When a Ga atom (bonded to 4 O; 3.70 Å from the defect) at interstitial H (charge -1; as H on metal; nearest metals Ga at 1.6 Å, In at 2.1 Å, Ga at 3.0 Å, Ga at 3.0 Å and Ga at 3.3 Å) in amorphous In-Ga mixed oxide with a molar In-to-Ga ratio of 1:5 is calculated with r2SCAN (remark: such values missed their lab check; a learned potential made the glass; usually not the lowest form at this charge), the ⁷¹Ga quadrupole coupling C_Q (eQV_zz/h) is 29.0 MHz and the quadrupole asymmetry parameter η is 0.87.